W(Sn) Σ3 (111)/[1-10] symmetric tilt grain boundary, bcc W host with Sn at the boundary (solute at the W site with the most free volume, 1 atom per 0.70 nm²) was studied in DFT (r2SCAN) (remark: this method missed its lab check), where its solute segregation energy, referenced to a substitutional site in bulk W (negative values favour segregation) equals -1.68 eV.